First-principles data

## rhombohedral BaI6SrTl2 (No. 146), +3% uniaxial strain along [0001]
PBEsol results
electron effective mass m*: 0.88 m₀

## tetragonal Cl2Rb (No. 139), +3% biaxial strain in the (110) plane, other dimensions held
AM05 results
electron effective mass m*: 1.45 m₀

## orthorhombic HIMnO (No. 26), -3% biaxial strain in the (010) plane, other dimensions held
PBEsol results
electron effective mass m*: 0.47 m₀

## orthorhombic AuBr3Fr4 (No. 65)
TASK results
electron effective mass m*: 0.69 m₀

## tetragonal BeCd3S4 (No. 121), +2% uniaxial strain along [110]
TASK results
electron effective mass m*: 0.25 m₀

## NaNbWO6 (P-421m), -0.5% biaxial strain in the (001) plane
PBEsol results
electron effective mass m*: 0.86 m₀

## C4H5NO3 (P212121)
MS1 results
electron effective mass m*: 9.13 m₀

## monoclinic O3Sn2Zn (No. 11)
LAK results
electron effective mass m*: 1.14 m₀

## tetragonal CGa2S (No. 122), on the lattice of Al2CS
r²SCAN results
electron effective mass m*: 0.34 m₀

## Rb2ZrClBr5 (I4mm)
r²SCAN results
remark: doubtful
electron effective mass m*: 1.64 m₀

## triclinic C10H11NTe (No. 2), at 4 GPa
rVV10 results
electron effective mass m*: 2.35 m₀

## As2InSe4Cl (C2/m)
PBEsol results
electron effective mass m*: 0.22 m₀

## orthorhombic AgLaS2SeSr (No. 63)
r²SCAN results
electron effective mass m*: 1.15 m₀

## MgZnO2 (I-42d), -0.75% biaxial strain in the (001) plane
r²SCAN-L results
electron effective mass m*: 0.30 m₀

## hexagonal InLiO2 (No. 194)
r²SCAN results
electron effective mass m*: 0.33 m₀

## triclinic C10CdMn2O10 (No. 2)
TASK results
remark: doubtful
electron effective mass m*: 3.33 m₀